formula; case; method; remark; result
the aqueous cleavage of the Si-Si bond of Si(OH)3-SiH2OH (a cluster model of silicon) by water; 3 further explicit waters, in pure water, associative path; ωB97M-V/SMD//B3LYP-D4; this method missed its lab check; "electronic energy of the pre-reaction complex with respect to the separated reactants -51.4 kJ mol⁻¹; E_elec rel. to isolated reactants (TS1, Si-O formation, 2 × H transfer) 26.7 kJ mol⁻¹; electronic energy of INT1 (adduct) relative to the isolated reactants 18.1 kJ mol⁻¹; TS2 electronic energy (H transfer, vs. free reactants) 28.2 kJ mol⁻¹; INT2 (adduct) electronic energy relative to infinitely separated reactants -10.8 kJ mol⁻¹; electronic energy of the third transition state relative to the separated reactants (Si-Si breaks and H transfer) 45.9 kJ/mol"
Al-Sb bond breaking by HF(aq) in AlSb modeled as an Al(OH)2(H2O)-SbH2 cluster; 3 additional explicit H₂O, etchant at 1 mol L⁻¹, path starting with binding of the new group at the metal center; ωB97M-V/SMD//B3LYP-D4; "this method missed its lab check; includes the metal's uptake of water; the metal may hold too few waters"; "electronic energy of the pre-reaction complex with respect to the separated reactants -67.4 kJ mol⁻¹; electronic energy of TS1 (Al–F bond formation and H transfer) relative to the separated reactants -39.4 kJ mol⁻¹; electronic energy of INT1 (scissile bond intact, new group other than water bound to the metal) relative to the isolated reactants -109.4 kJ mol⁻¹; electronic energy of TS2 (Al-Sb bond cleavage) relative to the separated reactants -86.8 kJ mol⁻¹; electronic energy of the second intermediate relative to the separated reactants (with the bond broken and a new group other than water on the metal) -94.0 kJ/mol; electronic energy change from the separated reactants to transition state 3 (hydrogen transfer) -78.6 kJ mol⁻¹"
the aqueous cleavage of the Si-N bond of Si(NH2)(OH)2-NHSiH3 (a cluster model of silicon nitride) by water; 3 further explicit waters, in pure water, associative path; ωB97M-V/SMD//B3LYP-D4; this method missed its lab check; "electronic energy of the pre-reaction complex with respect to the separated reactants -34.8 kJ mol⁻¹; E_elec rel. to isolated reactants (TS1, Si-O formation, 2 × H transfer) 13.3 kJ mol⁻¹; electronic energy of INT1 (adduct) relative to the isolated reactants -71.0 kJ mol⁻¹; TS2 electronic energy (H transfer, vs. free reactants) -27.2 kJ mol⁻¹; INT2 (adduct) electronic energy relative to infinitely separated reactants -34.2 kJ mol⁻¹; electronic energy change from the separated reactants to transition state 3 (hydrogen transfer) -28.0 kJ mol⁻¹"
the aqueous cleavage of the P-O bond of PO(OH)2-OSi(OH)3 (a cluster model of phosphosilicate glass) by water (helped by H3PO4); 3 further explicit waters, etchant at 1 mol/L, associative path; ωB97M-V/SMD//B3LYP-D4; this method missed its lab check; "electronic energy of the pre-reaction complex with respect to the separated reactants -81.0 kJ mol⁻¹; E_elec rel. to isolated reactants (TS1, P-O formation, 2 × H transfer) 24.0 kJ mol⁻¹; E_el(adduct intermediate) − E_el(separated reactants) -0.8 kJ mol⁻¹; electronic energy of the second transition state (P–O bond breaking with 2 hydrogen transfers) with respect to the isolated reactants 20.1 kJ mol⁻¹; ΔE_el(separated reactants → product complex) -80.4 kJ mol⁻¹"
aqueous cleavage of the Al-F bond of [AlF(H2O)4-F]⁺ by F⁻; 3 additional explicit H₂O, etchant at 1 mol L⁻¹, path starting with binding of the new group at the metal center; ωB97M-V/SMD//B3LYP-D4; this method missed its lab check; "electronic energy of the pre-reaction complex with respect to the separated reactants -96.5 kJ mol⁻¹; electronic energy of TS1 (Al–F bond formation) relative to the isolated reactants -56.7 kJ mol⁻¹; electronic energy of the intermediate (bond intact, new non-water ligand on the metal) relative to separated reactants -118.9 kJ mol⁻¹; electronic energy of TS2 (Al-F bond cleavage) relative to the separated reactants -56.0 kJ mol⁻¹; ΔE_el(separated reactants → product complex) -99.1 kJ mol⁻¹"
Zr–O bond cleavage in Zr(OH)3-OZr(OH)3 (ZrO2 cluster model) by HO2⁻ in aqueous solution with the anion's O–O bond left intact; 3 additional explicit H₂O, etchant at 1 mol L⁻¹, path starting with binding of the new group at the metal center; ωB97M-V/SMD//B3LYP-D4; "this method missed its lab check; includes the metal's uptake of water; the metal may hold too few waters; forms with a further bridge, which can be much lower, were left out"; "electronic energy of the pre-reaction complex with respect to the separated reactants -155.2 kJ mol⁻¹; electronic energy of INT1 (scissile bond intact, new group other than water bound to the metal) relative to the isolated reactants -165.1 kJ mol⁻¹; TS2 electronic energy (H transfer, vs. free reactants) -154.0 kJ mol⁻¹; E_el(INT2) − E_el(separated reactants) with the bond intact and a new non-H2O ligand on the metal -179.0 kJ mol⁻¹; electronic energy of the third transition state relative to the separated reactants (Zr-O forms and H transfer) -157.1 kJ/mol; electronic energy of the third intermediate relative to the separated reactants (with the bond whole and a new group other than water on the metal) -206.1 kJ/mol"
the aqueous cleavage of the Si-H bond of SiH(GeH3)2-H (a cluster model of SiGe) by HF; 3 further explicit waters, etchant at 1 mol/L, associative path; ωB97M-V/SMD//B3LYP-D4; this method missed its lab check; "electronic energy of the pre-reaction complex with respect to the separated reactants -23.4 kJ mol⁻¹; E_elec rel. to isolated reactants (TS1, Si-F formation, 2 × H transfer) 27.9 kJ mol⁻¹; E_el(adduct intermediate) − E_el(separated reactants) 25.8 kJ mol⁻¹; electronic energy of transition state 2, where the silicon–hydrogen bond breaks and hydrogen is transferred, relative to infinitely separated reactants 48.4 kJ mol⁻¹; ΔE_el(separated reactants → product complex) -59.2 kJ mol⁻¹"
reaction of In(OH)2(H2O)–NHIn(OH)2(H2O) (model compound for InN) with HF and the H3O⁺ ion that cleaves the In–N linkage in water; pathway with the new ligand coordinating to the metal first, 3 additional explicit waters, preformed etchant complex at 1 mol/L; ωB97M-V/SMD//B3LYP-D4; "this method missed its lab check; includes the metal's uptake of water; the metal may hold too few waters; forms with a further bridge, which can be much lower, were left out"; "electronic energy of the pre-reaction complex with respect to the separated reactants -199.9 kJ mol⁻¹; electronic energy of TS1 (In–F bond formation) relative to the isolated reactants -178.9 kJ mol⁻¹; electronic energy of the intermediate (bond intact, new non-water ligand on the metal) relative to separated reactants -221.9 kJ mol⁻¹; relative electronic energy of transition state 2 (In-N scission and H transfer, separated reactants as zero) -144.8 kJ mol⁻¹; ΔE_el(separated reactants → product complex) -198.1 kJ mol⁻¹"
oxidation of the SiGe model compound GeH(SiH3)(OH)–H at the Ge–H bond with HO2⁻ in aqueous solution; 3 extra explicit H2O, [etchant] = 1 M, multistep oxidation pathway; ωB97M-V/SMD//B3LYP-D4; this method missed its lab check; "electronic energy of the pre-reaction complex with respect to the separated reactants -35.4 kJ mol⁻¹; E_el(adduct intermediate) − E_el(separated reactants) -40.6 kJ mol⁻¹; ΔE_el(separated reactants → product complex) -419.4 kJ mol⁻¹"
H3O⁺-assisted hydrolysis of SiF3–OSiH3 (a cluster mimicking SiO2) at the Si–O bond in water; 3 additional explicit water molecules, 1 M etchant, associative mechanism; ωB97M-V/SMD//B3LYP-D4; "this method missed its lab check; probably too high, as the hydronium must stay beside the bond"; "electronic energy of the pre-reaction complex with respect to the separated reactants -22.3 kJ mol⁻¹; electronic energy of TS1 (Si–O bond formation and H transfer) relative to the separated reactants -12.9 kJ mol⁻¹; electronic energy of INT1 (adduct) relative to the isolated reactants -25.3 kJ mol⁻¹; TS2 electronic energy (H transfer, vs. free reactants) -4.8 kJ mol⁻¹; INT2 (adduct) electronic energy relative to infinitely separated reactants -20.8 kJ mol⁻¹; electronic energy change from the separated reactants to transition state 3 (hydrogen transfer) -9.5 kJ mol⁻¹"
the aqueous cleavage of the Si-O bond of Si(OH)2F-OSiH3 (a cluster model of SiO2) by water (helped by acetic acid); 3 further explicit waters, etchant at 1 mol/L, associative path; ωB97M-V/SMD//B3LYP-D4; this method missed its lab check; "electronic energy of the pre-reaction complex with respect to the separated reactants -52.4 kJ mol⁻¹; electronic energy of TS1 (Si–O bond formation) relative to the isolated reactants -27.2 kJ mol⁻¹; electronic energy of INT1 (adduct) relative to the isolated reactants -39.5 kJ mol⁻¹; electronic energy of TS2 (2 H transfers) relative to the separated reactants -11.5 kJ mol⁻¹; INT2 (adduct) electronic energy relative to infinitely separated reactants -21.4 kJ mol⁻¹; electronic energy change from the separated reactants to transition state 3 (hydrogen transfer) -13.7 kJ mol⁻¹"
Si–N bond cleavage by aqueous H2PO4⁻ in the silicon nitride cluster model Si(NH2)3-NHSiH3; 3 additional explicit water molecules, 1 M etchant, associative mechanism; ωB97M-V/SMD//B3LYP-D4; this method missed its lab check; "electronic energy of the pre-reaction complex with respect to the separated reactants -53.4 kJ mol⁻¹; electronic energy of TS1 (Si–O bond formation) relative to the isolated reactants -44.1 kJ mol⁻¹; electronic energy of INT1 (adduct) relative to the isolated reactants -98.7 kJ mol⁻¹; TS2 electronic energy (H transfer, vs. free reactants) -66.9 kJ mol⁻¹; INT2 (adduct) electronic energy relative to infinitely separated reactants -91.8 kJ mol⁻¹; ΔE(TS3, Si–N cleavage) relative to isolated reactants -63.3 kJ mol⁻¹"